Calculated properties

Nb$_2$TaSi$_3$Ge$_3$ (C2)
functional: SevenNet-l3i5 (machine-learned potential)
energy of formation: -0.40 eV/atom

AuRh$_6$Cr (P4/mmm)
functional: r²SCAN
energy of formation: -0.01 eV/atom

Al$_3$Mo$_2$ (I4/mmm), -1.2% equibiaxial strain in (001)
functional: AM05
density of states within about 0.2 eV of the Fermi level: 0.545 states/eV per atom

VF4 (P21/c), spins ferromagnetic
functional: r²SCAN+D3(BJ)
remark: doubtful
lattice constant a: 5.210 Å